Computed values

Q: What does HSE06 at r2SCAN's lattice give for a pair made of a nitrogen dopant on an oxygen site and a gallium dopant on an aluminum site in alpha-Al2O3 (charge +4, C1 symmetry)?
A: The interatomic distance d_N–O from the defect N, averaged over 2 adjacent O atoms is 1.354 angstrom.

Task: estimate the RPBE at r2SCAN's lattice result for a pair made of an yttrium vacancy and a nitrogen dopant on an oxygen site in bixbyite Y2O3 (charge +2, C1 symmetry).
Answer: interatomic distance d_N–O from the defect N, averaged over 2 adjacent O atoms 1.276 angstrom